DFT results

Task: estimate the PBEsol on HSE06 geometries result for nickel incorporated on the silicon sublattice (Ni_{Si}) in sinoite (disilicon dinitride oxide) (charge +1, spin 5/2, about C1 symmetry).
Answer: total spin population on the N atoms 2.46 electrons, total spin population on the Ni atoms 1.90 electrons, total spin population on the O atoms 0.53 electrons and total spin population on the Si atoms 0.11 electrons

Task: estimate the PBEsol on HSE06 geometries result for a pair made of nitrogen incorporated on the oxygen sublattice and nitrogen incorporated on the oxygen sublattice (N_{O}–N_{O}) in anatase titanium(IV) oxide (I41/amd) (charge -1, spin 1/2, about C1 symmetry) (remark: this charge is never the stable one).
Answer: total spin population on the N atoms 0.77 electrons, total spin population on the O atoms 0.22 electrons and total spin population on the Ti atoms 0.01 electrons